Formula; Space group; System; Functional; Remark; Calculated minimum direct energy gap [eV]; observed
CdMgO3Zn; #156; +2% biaxial strain in the (11-20) plane, other dimensions held; GW (G0W0 from PBE); -; 2.052; -
potassium phosphide (K3P); #194; -; HSE06@PBE; -; 0.873; -
rubidium hexafluoroarsenate (RbAsF6); #148; -2.4% uniaxial strain along [0001], other dimensions held; HSE06@PBE; -; 7.644; -
Be4La2O10ScY; #1; -; AM05; -; 4.271; -
BaCaO6Ti2; #44; -; WC; -; 2.479; -
ZnRh2O4; Fd-3m; -; HSE06@PBE; -; 2.650; optical gap 2.1 eV (absorption onset, p-type)
O6PbSnSrZr; #123; at 5 GPa; HSE06@PBE; -; 4.340; -
CdMgO4Zn2; #6; +3.6% uniaxial strain along [010]; HSE06@PBE; -; 2.305; -
Ca2O6TiZr; #123; -; PW91; -; 1.973; -
zinc silicon nitride (ZnSiN2); #160; +1.6% biaxial strain in the (0001) plane, other dimensions held; HSE06@PBE; -; 2.001; -
InNaSe2; #166; -; revPBE+D3(BJ); -; 1.426; -
Mo2S3Se; -; freestanding sheet, -0.75% uniaxial strain along a shortest lattice vector; HSE06@PBE; -; 2.177; -
Bi2WO6; Aea2; -; PBEsol; -; 1.960; -
O6Pb2SiTi; #225; -; HSE06; -; 3.161; -
aluminum nitride (AlN); -; -; mBJ; -; 5.507; band gap 6.1 eV (direct)
BrCs2F; #123; -; LDA; -; 4.320; -
pyrite-type stannic oxide; #205; -; HSE06@PBE; -; 2.010; SnO2 (P42/mnm): band gap 3.6 eV (bulk)
Mo2SSeTe2; #156; +1.5% biaxial strain in the (0001) plane; PBE+D2; doubtful: the gap is so narrow that the bands may be crossed or inverted; 0.210; -
Al4GeO8; C2/m; -; revPBE+D3; -; 3.729; -
Cd2SeTe; R3m; -; PBE; -; 0.169; -
LuO7ScSi2; #5; -; HSE06; -; 6.686; -
N4NbO4Ta3; #8; -; LDA; -; 2.132; -
Mo4S5SeTe2; #8; +1.5% biaxial strain in the (100) plane; PBE0@PBE; -; 1.710; -
Br3Li6N; #87; -; HSE06@PBE; -; 3.502; -